[PBEsol+D3] AsMg2Na2P (P-4m2, #115), constrained to the Na2Cd2AsP lattice: directionally averaged hole effective mass (harmonic mean) = 0.269 m0
[DFT-LDA] O8PbS2 (C2/m, #12) (remark: doubtful: it relaxed to a cell whose proportions differ from the given one's by over 8%): directionally averaged hole effective mass (harmonic mean) = 2.826 m0
[HSE06 hybrid DFT] Ca3O9Sc4 (R3, #146) (remark: doubtful): directionally averaged hole effective mass (harmonic mean) = 1.252 m0
[DFT (PBEsol)] AuScO2 (R-3m): directionally averaged hole effective mass (harmonic mean) = 0.349 m0, modulus of rigidity (Hill average) = 43.27 GPa, Young's modulus (Voigt–Reuss–Hill average) = 118.4 GPa, elastic modulus C11 = 209.0 GPa, elastic modulus C12 = 76.76 GPa
[r2SCAN meta-GGA] C6FeN6Pb2 (P-3, #147) (remark: doubtful): directionally averaged hole effective mass (harmonic mean) = 1.879 m0
[HSE06 hybrid DFT] Fr2NiF6 (Fm-3m), +1.5% biaxial strain in the (001) plane, other dimensions held (remark: doubtful): directionally averaged hole effective mass (harmonic mean) = 2.947 m0
[r2SCAN meta-GGA] Al5As3Ga2P4 (R3m, #160), (10-10) in-plane biaxial strain of +1.5%: directionally averaged hole effective mass (harmonic mean) = 0.259 m0, E(ε) − E(0) = 5.046 meV atom⁻¹, mean biaxial stress (tension positive) = 2.512 GPa
[DFT (PBEsol)] C3GeSi2 (Cm, #8), +1.6% (100) biaxial strain, out-of-plane dimension fixed: directionally averaged hole effective mass (harmonic mean) = 0.661 m0, E(ε) − E(0) = 8.840 meV atom⁻¹, mean biaxial stress (tension positive) = 8.550 GPa
[HSE06+D3(BJ)] C3H20N4S10 (Fmm2, #42) (remark: doubtful): directionally averaged hole effective mass (harmonic mean) = 4.656 m0
[HSE06 hybrid DFT] MgO6Sc2Sn (R3, #146) (remark: doubtful): directionally averaged hole effective mass (harmonic mean) = 1.610 m0
[HSE06+D3] rhombohedral S (R-3, #148), (0001) in-plane biaxial strain of +1.5% (remark: doubtful): directionally averaged hole effective mass (harmonic mean) = 2.855 m0
[SOGGA] As2O6Ra (P-31m, #162), uniaxially strained by +2.4% along [1-100] (remark: doubtful): directionally averaged hole effective mass (harmonic mean) = 2.150 m0
[mBEEF] O6PbTeTi (P-6c2, #188): directionally averaged hole effective mass (harmonic mean) = 0.666 m0
[BLYP] 15R-SiC (R3m), +2.25% shear strain between [11-20] and [1-100]: directionally averaged hole effective mass (harmonic mean) = 0.714 m0; vs observed: unstrained SiC (4H, P63mc): hole mass 1 m_e (density-of-states)
[r²SCAN+D3(BJ)] C6H6IP (P21/m), at 1 GPa: directionally averaged hole effective mass (harmonic mean) = 1.890 m0
[r²SCAN+D3(BJ)] C18H4F4N4Se4 (P-1, #2), constrained to the C18H4F4N4S4 lattice: directionally averaged hole effective mass (harmonic mean) = 1.996 m0
[rev-vdW-DF2] MoSSe3W (Pm, #6), uniaxially strained by -1.6% along [010]: directionally averaged hole effective mass (harmonic mean) = 0.974 m0, E(ε) − E(0) = 3.175 meV atom⁻¹, uniaxial tensile stress (negative in compression) = -3.153 GPa
[DFT (PBEsol)] AgH4Rb3 (Imm2, #44) (remark: doubtful): directionally averaged hole effective mass (harmonic mean) = 1.058 m0
[r2SCAN meta-GGA] Cl4GeRb2 (C2/m, #12): directionally averaged hole effective mass (harmonic mean) = 1.786 m0
[r2SCAN meta-GGA] CuCPS (R3m): directionally averaged hole effective mass (harmonic mean) = 0.521 m0
[TASK] CdMgSe6Zn4 (P3m1, #156): directionally averaged hole effective mass (harmonic mean) = 0.535 m0
[r2SCAN meta-GGA] Ga2Se3 (P61), +1% biaxial strain in the (10-10) plane: directionally averaged hole effective mass (harmonic mean) = 0.637 m0, E(ε) − E(0) = 1.123 meV atom⁻¹, mean biaxial stress (tension positive) = 0.813 GPa
[r2SCAN meta-GGA] CdGeO6Te (P312, #149): directionally averaged hole effective mass (harmonic mean) = 1.192 m0, modulus of rigidity (Hill average) = 61.45 GPa, Young's modulus (Voigt–Reuss–Hill average) = 160.7 GPa, elastic modulus C11 = 309.8 GPa, elastic modulus C12 = 143.3 GPa
[DFT (PBEsol)] Au2BiK4P (Amm2, #38), uniaxially strained by +2% along [100] (remark: doubtful): directionally averaged hole effective mass (harmonic mean) = 1.097 m0